At the rev-vdW-DF2 level, NaTlS in P4/nmm shows a formation energy of -0.74 eV/atom.
At the r2SCAN+D3(BJ) level, Li2Ag2TiS4 in I-42m shows a formation energy of -1.11 eV/atom.
At the DFT-LDA level, SrCu4As2 in R-3m shows a formation energy of -0.37 eV/atom.
According to DFT-LDA, InGa2Sb3 in No. 119 (remark: doubtful: it includes the strain energy of another functional's geometry) has a formation energy of -0.10 eV/atom.
At the r2SCAN+SOC level, SnIn2Te4 in No. 166 (remark: doubtful: it includes the strain energy of another functional's geometry) shows a formation energy of -0.34 eV/atom.
At the optB86b-vdW level, Ca2ScN3 in No. 71 shows a formation energy of -1.04 eV/atom.
According to GGA-PBEsol, NaYAs2O7 in No. 5 has a formation energy of -2.02 eV/atom.
At the HSE level, Ca2PbSnO6 in No. 14 shows a formation energy of -2.01 eV/atom.
According to HSE, CdZnPb2As4 in I-4 (remark: doubtful: it includes the strain energy of another functional's geometry) has a formation energy of -0.07 eV/atom.
According to DFT-LDA, SnCd2ZnO4 in No. 74 (remark: doubtful: it includes the strain energy of another functional's geometry) has a formation energy of -1.10 eV/atom.
According to RPA@r2SCAN, IrAlF6 in R-3 has a formation energy of -2.54 eV/atom.
According to GGA-PBEsol, Nb2TaC3 in No. 71 has a formation energy of -0.66 eV/atom.
According to r²SCAN, RhCu in P4/nmm has a formation energy of 0.04 eV/atom.
According to r²SCAN, V2Cu3Ir3 in No. 187 has a formation energy of -0.25 eV/atom.
According to HSE, B4N3P in No. 156 (remark: doubtful: it includes the strain energy of another functional's geometry) has a formation energy of -0.62 eV/atom.
At the HSE06+D3(BJ) level, Mg2V2IBr7 in No. 8 (remark: not the ground state) shows a formation energy of -1.71 eV/atom.